First-principles data

Boltzmann equation in PET-MAD, on a structure that the potential relaxed and DFT didn't predicts that Co1 I12 Sc7 [R-3, No. 148] (temperature: 300) has an isotropic average of the lattice thermal conductivity κl at 300 K from MLP-based BTE calculations of 0.78 W/(m·K), a highest principal lattice thermal conductivity at 300 K from the Peierls–Boltzmann equation with a machine-learned force field of 1.04 W/(m·K), a MLIP-BTE phonon thermal conductivity at 300 K, minimised over all directions of 0.65 W/(m·K), a κL anisotropy (max/min) at 300 K from the phonon BTE with an ML potential of 1.60, a mean phonon thermal conductivity κph at 300 K for isotopically pure material (Boltzmann transport, machine-learned force field) of 0.78 W/(m·K) and an avg. phonon linewidth/frequency (300 K, BTE, ML potential) of 2.9 %.

Boltzmann equation in PET-OMAD (on a structure that the potential relaxed and DFT didn't) gives Ge1 S2 Sr1 [P2_1/m, No. 11] (temperature: 300) an isotropic average of the lattice thermal conductivity κl at 300 K from MLP-based BTE calculations of 3.80 W/(m·K), a highest principal lattice thermal conductivity at 300 K from the Peierls–Boltzmann equation with a machine-learned force field of 5.20 W/(m·K), a MLIP-BTE phonon thermal conductivity at 300 K, minimised over all directions of 1.90 W/(m·K), a κL anisotropy (max/min) at 300 K from the phonon BTE with an ML potential of 2.77, a mean phonon thermal conductivity κph at 300 K for isotopically pure material (Boltzmann transport, machine-learned force field) of 3.80 W/(m·K) and an avg. phonon linewidth/frequency (300 K, BTE, ML potential) of 2.4 %.